* diamond-cubic germanium (space group Fd-3m), C_i migration, path: the lowest for long-range travel, charge 0: HSE06 hybrid DFT (remark: the same calculation in r2SCAN missed its lab check) migration volume (positive if pressure raises the barrier) 3.5 Å³, slope of the migration barrier with tensile biaxial strain in the (001) plane (minimum over orientations) -44 meV/%, slope of the migration barrier with tensile biaxial strain in the (001) plane (maximum over orientations) 27 meV/%, slope of the migration barrier with tensile strain under uniaxial stress along [110] (minimum over orientations) -66 meV/%, slope of the migration barrier with tensile strain under uniaxial stress along [110] (maximum over orientations) 27 meV/%
* beta-Si3N4 (space group P63/m), O migration by the vacancy mechanism, path: the lowest for long-range travel along one line, on N's site, paired with a vacancy of N, charge +2: HSE06 hybrid DFT (remark: a rival form or path lies close; the pair may not be bound; not checked against measurements) migration volume (positive if pressure raises the barrier) 2.6 Å³, slope of the migration barrier with tensile biaxial strain in the (001) plane 114 meV/%, slope of the migration barrier with tensile strain under uniaxial stress along [100] (minimum over orientations) -8 meV/%, slope of the migration barrier with tensile strain under uniaxial stress along [100] (maximum over orientations) 109 meV/%